Calculated properties

Gd3CsNa2S6 (space group C2/m)
functional: SevenNet-0 (machine-learned potential)
shear modulus (Hill average): 19.71 GPa
Young's modulus (Hill average): 50.77 GPa
Poisson's ratio (Hill average): 0.288
longitudinal speed of sound in a polycrystal: 3.880 km/s
transverse speed of sound in a polycrystal: 2.117 km/s
elastic Debye temperature: 235.7 K